crystal & space group & functional & enthalpy of formation [eV/atom] \\
\hline
YMo$_{15}$C$_8$ & P1, #1 & r²SCAN & -0.12 \\
LiTi$_{13}$Al$_{26}$ & Pmmm, #47 & r²SCAN & -0.43 \\
cesium hexafluorogermanate (Cs$_2$GeF$_6$) & Fm$\bar{3}$m, #225 & r2SCAN+rVV10 & -3.06 \\
GdNbO4 & C2/c & r²SCAN & -3.41 \\